Simulation summary

rock-salt silver monobromide, +1% (111) biaxial strain by WC (remark: doubtful) => m_h* (harmonic average over directions) 0.500 m₀ [measured: unstrained AgBr (Fm-3m): hole mass = 0.79 m_e (single crystal, polaron mass; one of two values from band anisotropy, cyclotron resonance)]
caesium hexafluorohafnate (Cs2HfF6) (space group P-3m1) by LDA (remark: doubtful) => m_h* (harmonic average over directions) 2.268 m₀
AlGa2InO6 (space group R3), +2.4% (0001) biaxial strain, out-of-plane dimension fixed by GGA-PBEsol (remark: doubtful) => m_h* (harmonic average over directions) 1.692 m₀
moschelite (dimercury diiodide), uniaxial strain ε = -0.75% along [100] by rev-vdW-DF2 (remark: doubtful) => m_h* (harmonic average over directions) 0.540 m₀
ordered GaSe0.5S0.5, two-dimensional crystal, uniaxial strain ε_xx = +1%, x ∥ shortest lattice vector by GGA-PBE (remark: doubtful) => m_h* (harmonic average over directions) 2.118 m₀
Zn2CdMgO4 (space group Pmm2), -2% (100) biaxial strain by LDA (remark: doubtful) => m_h* (harmonic average over directions) 0.593 m₀
AlBiSc2O6 (space group P-6m2) by TPSS => m_h* (harmonic average over directions) 0.903 m₀
silver thioaluminate (AgAlS2) (space group P3m1), +2% axial strain along [1-100] at fixed cross-section by PBE+D3(BJ) (remark: doubtful) => m_h* (harmonic average over directions) 0.789 m₀
Zr2PbBaO6 (space group P4/mmm) by GGA-PBEsol (remark: doubtful) => m_h* (harmonic average over directions) 1.511 m₀
HgZnH3F (space group Amm2) by r²SCAN => m_h* (harmonic average over directions) 0.512 m₀
LaAgTi2O6 (space group P4/mmm) by GGA-PBE (remark: doubtful) => m_h* (harmonic average over directions) 1.521 m₀
HgKBr3 (space group R3c) by GGA-PBE (remark: doubtful) => m_h* (harmonic average over directions) 0.799 m₀
SnCd3Sc2O8 (space group Cm), +3% axial strain along [001] at fixed cross-section by GGA-PBEsol => m_h* (harmonic average over directions) 4.224 m₀, E_strained − E_unstrained 6.345 meV atom⁻¹, applied uniaxial stress (σ > 0 for tension) 5.138 GPa
Al2GaInSb4 (space group P1), P1 site ordering, fraction of unlike pairs = 54% by GGA-PBEsol => m_h* (harmonic average over directions) 0.085 m₀, energy relative to the Cm ordering with 46% unlike pairs 1.748 meV atom⁻¹
SnGe2N4 (space group Imma), +2% (001) biaxial strain by GGA-PBEsol => m_h* (harmonic average over directions) 0.701 m₀, E_strained − E_unstrained 9.165 meV atom⁻¹, mean biaxial stress (tension positive) 6.454 GPa
In4TeSe2S (space group R3m), -2.25% (0001) biaxial strain by r²SCAN => m_h* (harmonic average over directions) 0.333 m₀
ScInN2 (space group R-3m) by GGA-PBEsol (remark: doubtful) => m_h* (harmonic average over directions) 0.410 m₀
BiTiBaNaO6 (space group F-43m) by GGA-PBE (remark: doubtful) => m_h* (harmonic average over directions) 1.317 m₀
Ba2SrF6 (space group P-3m1) by GGA-PBEsol (remark: doubtful) => m_h* (harmonic average over directions) 5.669 m₀
LuLaGeI2, two-dimensional crystal by GGA-PBE (remark: doubtful: the gap is so narrow that the bands may be inverted) => m_h* (harmonic average over directions) 0.435 m₀
B3P2As (space group Imm2) by GGA-PBEsol => m_h* (harmonic average over directions) 0.274 m₀, Hill-averaged shear modulus G_H 150.4 GPa, isotropic Young's modulus in the Voigt–Reuss–Hill (VRH) scheme 343.5 GPa, Poisson's ratio from the Hill-averaged bulk and shear moduli 0.142, Vickers hardness H_V from an empirical formula 22.72 GPa
Ge2ZrTiO6 (space group Fm-3m) by LDA (remark: doubtful) => m_h* (harmonic average over directions) 1.535 m₀
Al2TaNbS8 (space group C2), +3% biaxial strain in the (001) plane by r²SCAN (remark: doubtful) => m_h* (harmonic average over directions) 1.188 m₀
ZnMgSrN2 (space group P2/c) by r²SCAN => m_h* (harmonic average over directions) 0.411 m₀
double perovskite dicesium sodium yttrium hexachloride by revPBE (remark: doubtful) => m_h* (harmonic average over directions) 1.893 m₀
Bi2Te2Se, two-dimensional crystal, isotropic in-plane strain of +3% by GGA-PBE => m_h* (harmonic average over directions) 0.614 m₀, E_strained − E_unstrained 12.10 meV atom⁻¹, avg. in-plane σ_2D (tension > 0) 1.884 N/m
MgCaNF (space group I-4m2) by WC => m_h* (harmonic average over directions) 0.858 m₀
HInO2 (space group Pmn2_1), -1.2% (001) biaxial strain by r²SCAN+D4 (remark: doubtful) => m_h* (harmonic average over directions) 1.405 m₀
thortveitite-type magnesium diarsenate by GGA-PBEsol => m_h* (harmonic average over directions) 1.325 m₀
Sn2GeSiO6 (space group R3) by GGA-PBEsol => m_h* (harmonic average over directions) 0.492 m₀
α-calcium difluoride, +1% (001) biaxial strain, out-of-plane dimension fixed by GGA-PBE => m_h* (harmonic average over directions) 2.059 m₀, E_strained − E_unstrained 1.298 meV atom⁻¹, mean biaxial stress (tension positive) 1.856 GPa
ordered Si0.5Ge0.5 (space group R-3m), +1.5% (0001) biaxial strain, out-of-plane dimension fixed by LAK => m_h* (harmonic average over directions) 0.143 m₀